Computed values

Within r²SCAN+rVV10, CsYbAlSe3 [Cmcm] is found to have a Fermi-level density of states of 0.26 per eV per atom.
YZr2Ga4 [I4/mmm] was studied in r2SCAN, where its average partial charge on yttrium by Bader partitioning equals 1.59 e, its average partial charge on zirconium by Bader partitioning equals 1.09 e and its average partial charge on gallium by Bader partitioning equals -0.94 e.
AgAlGe2O6 [C2/c] was studied in HSE06, where its calculated E_gap equals 3.24 eV.
CsScTeSe [R3m] was studied in r²SCAN+rVV10, where its Vzz(Cs) equals -17.0 ×10²¹ V/m², its EFG asymmetry (Cs) equals 0.00, its absolute value of the nuclear quadrupole coupling constant of cesium equals 1.41 MHz, its highest nuclear quadrupole resonance frequency of cesium equals 0.303 MHz, its Vzz(Sc) equals 0.125 ×10²¹ V/m² and its EFG asymmetry (Sc) equals 0.00.
Within r2SCAN, Pt2GaSi [Pmmn] is found to have a CIELAB lightness L* of 79, a CIE a* of -2, a CIELAB b* of 4 and a C*ab of 4.
Within r2SCAN, Y2Sc2Ga2O [I4/mmm] is found to have a CIELAB lightness L* of 75, a CIE a* of -1, a CIELAB b* of 10 and a C*ab of 10.
C12H12CdN12 [P-1] was studied in r²SCAN+rVV10, where its effective hole mass for density of states calculations equals 13 m0, its 300 K effective density of valence-band states NV equals 1.2e+21 per cm³ and its splitting of the top two valence bands equals 0.02 eV.
ScCoSn [Cmcm] was studied in r2SCAN, where its DOS(EF) (with SOC) equals 0.58 per eV per atom.
Within r²SCAN+rVV10, Sr3Sb2Te2S4 [R-3m] is found to have an elastic tensor component C11 of 87.1 GPa, an elastic tensor component C12 of 23.5 GPa, an elastic tensor component C13 of 23.6 GPa, an elastic tensor component C33 of 48.9 GPa, an elastic tensor component C44 of 23.8 GPa and an elastic tensor component C14 of -10.1 GPa.
Within r2SCAN, La2AgCuO2Se2 [P-4m2] is found to have a mean atomic volume of 19.2 Å³/atom.
Within r2SCAN, Mg2RhAu3 [Pm] (remark: metallic, and in good metals electrons carry most of the heat) is found to have a Pugh's ratio B/G of 3.85, a longitudinal sound velocity of 3.65 km s⁻¹, a transverse elastic wave velocity vt of 1.60 km s⁻¹, an average acoustic velocity of 1.81 km s⁻¹, a Debye temperature of 211 K and a κph,min of 0.58 W/m·K.
Within r2SCAN, LaZn4Si3 [P4/mmm] is found to have a Fermi-level DOS projected onto La 5d orbitals (per eV per La atom) of 0.29, a Fermi-level DOS projected onto La 4f orbitals (per eV per La atom) of 0.12, a Fermi-level DOS projected onto Zn 3d orbitals (per eV per Zn atom) of 0.008 and a Fermi-level DOS projected onto Si 3p orbitals (per eV per Si atom) of 0.18.
Ba3CaLa2Te6 [C2/m] was studied in r²SCAN+rVV10, where its incompressibility equals 42 GPa.
Within r2SCAN, Ti2VFe3 [P4/mmm] is found to have a 400–700 nm absorption cross section per volume of a sphere in water in the small-particle limit of 12 μm²/μm³ and a 700–1350 nm absorption cross section per volume of a sphere in water in the small-particle limit of 5.6 μm²/μm³.
Within r2SCAN, Nb2Te4O13 [P-1] is found to have a calculated direct gap Eg^dir of 3.13 eV and a calculated band gap with SOC of 3.02 eV.
Within r²SCAN+U, La2MnSbO7 [Imma] is found to have an n-type DOS effective mass of 0.64 m0, an effective density of states in the conduction band at 300 K of 1.3e+19 per cm³, a spacing of the two lowest conduction bands in the spin channel of the CBM of 1.59 eV, an energy distance to the bottom of the conduction band of opposite spin of 2.08 eV, a valence-band hole effective mass of 1.8 m0 and an effective hole mass for density of states calculations of 2.2 m0.